Calculated properties

When CdZrO₂Br₂ (space group P4mm) is calculated with LDA, the average volume per atom is 18 A^3/atom.

We ran PBEsol on Pb₂HfTiO₆ (space group R3m) (under biaxial strain of +1.5% in the (112̄0) plane) and found that its harmonic mean of the directional hole effective masses is 0.617 m_e, its strain energy is 3.885 meV/atom and its mean biaxial stress (tension positive) is 3.308 GPa.

We ran PBE on Cs₆NiCdO₂ (space group P6̄m2) (under biaxial strain of -1.5% in the (101̄0) plane) and found that its cell length c is 7.184 Å, its ρ is 3.802 g/cm³, its average nearest-neighbor distance is 3.102 Å, its shortest Cs–neighbor distance in the first coordination shell is 2.826 Å, its longest Cs–neighbour distance in the first coordination sphere is 2.861 Å and its perpendicular strain ε⊥ along the (101̄0) normal is 1.032 %.

We ran optB86b-vdW on PbCaTi₂O₆ (space group P4/mmm) and found that its calculated band gap Eg is 1.9 eV.

When HfZrO₄ (space group Pmmn) (-3% (001) biaxial strain, out-of-plane dimension fixed) is calculated with PET-MAD-S 1.6 (machine-learned potential), the strain energy is 40.84 meV/atom and the mean biaxial stress (tension positive) is -20.71 GPa.

We ran r2SCAN on HfZrV₂Si₄ (space group Pmm2) (pressurized to 5 GPa) and found that its average volume per atom is 15 A^3/atom.

When LiAgSbNbO₆ (space group R3) is calculated with PBE (remark: doubtful), the harmonic mean of the directional hole effective masses is 2.285 m_e.

When Fe₇Co (space group Cmmm) is calculated with PET-OMat-S (machine-learned potential), the heat of formation is 0.0 eV atom⁻¹.

We ran PBEsol on Zr₄AlN₃ (space group P6₃/mmc) (pressurized to 7.5 GPa) and found that its unit-cell parameter a is 3.180 Å, its cell length c is 24.55 Å, its ρ is 6.703 g/cm³, its average nearest-neighbor distance is 2.320 Å, its shortest Zr–neighbor distance in the first coordination shell is 2.225 Å and its longest Zr–neighbour distance in the first coordination sphere is 2.275 Å.

When MgZn₂O₃ (space group C2) is calculated with PBE, the heat of formation is -1.9 eV atom⁻¹.

When Y₃Sc₂InN₆ (space group P2/m) (uniaxial [100] strain of -0.75%) is calculated with PBE, the average volume per atom is 13 A^3/atom.

When PtPdSi₂ (space group Pmc2₁) (under biaxial strain of +1.2% in the (010) plane) is calculated with MACE-MPA-0 (machine-learned potential), the average volume per atom is 15 A^3/atom.

We ran PET-OMat-S (machine-learned potential) on InGaScAlO6 (space group Cm) (-1.5% uniaxial strain along [010]) and found that its strain energy is 1.980 meV/atom and its uniaxial stress σ (positive in tension) is -3.687 GPa.

When TeCrO₆ (space group P4cc) (pressurized to 2.5 GPa) is calculated with PBE (remark: doubtful: the gap is so narrow that the bands may be crossed or inverted), the calculated band gap Eg is 0.1 eV.

When MgCdHgS₃ (space group P3m1) is calculated with HSE06@PBE, the calculated band gap Eg is 1.7 eV.

When InNbO₄ (space group I4̄m2) (pressurized to 15 GPa) is calculated with PBEsol, the calculated min. direct gap is 2.491 eV.